At the r2SCAN+rVV10 level, Al16 In15 Sb31 Se1 Tc1 (#8) shows a magnetic moment of 0.00 μB per atom.
At the DFT-r2SCAN level, the cobalt vanadium nitride Co3VN4 (#215) shows a magnetic moment of 0.26 μB per atom.
According to revTPSS, YGa2 intermetallic (#191) has a magnetic moment of 0.00 μB per atom.
According to DFT-r2SCAN, the cesium lanthanum aluminum nitride CsLa5Al2N2 (#123) (remark: the magnetic order is undecided) has a magnetic moment of 0.04 μB per atom.
According to DFT-r2SCAN, the strontium cadmium hafnium oxide SrCdHf2O6 (#137) has a magnetic moment of 0.00 μB per atom.
At the DFT-HSE06 level, Ca2 N8 Si5 (#4) shows a magnetic moment of 0.00 μB per atom.
According to DFT-r2SCAN, Y2BeAl2O7 (P-421m) has a magnetic moment of 0.00 μB per atom.
According to DFT-r2SCAN, YbTi8O6 (P2/m) (remark: the magnetic order is undecided) has a magnetic moment of 0.02 μB per atom.
According to r2SCAN+rVV10, CuPt-ordered InGaAs2 has a magnetic moment of 0.00 μB per atom.
At the DFT-r2SCAN level, ScNi3 intermetallic (#166) shows a magnetic moment of 0.17 μB per atom.
According to DFT-r2SCAN, the barium iridium oxide Ba4Ir3O12 (#166) has a magnetic moment of 0.00 μB per atom.
According to DFT-r2SCAN, Ba2Ni2GeP (C2/m) (remark: the magnetic order is undecided) has a magnetic moment of 0.00 μB per atom.
According to DFT-r2SCAN, Sc3Ga4Al7 intermetallic (#123) has a magnetic moment of 0.00 μB per atom.
According to optB86b-vdW, the dysprosium lutetium copper oxide DyLuCu2O4 (#164) (remark: 4f moments left out) has a magnetic moment of 0.00 μB per atom.
According to HSEsol, Ag8 Cd1 I1 In7 S7 Te8 (#1) has a magnetic moment of 0.00 μB per atom.
At the DFT-r2SCAN level, Ir1 O32 Sb12 Ta3 (#1) (remark: the magnetic order is undecided) shows a magnetic moment of 0.04 μB per atom.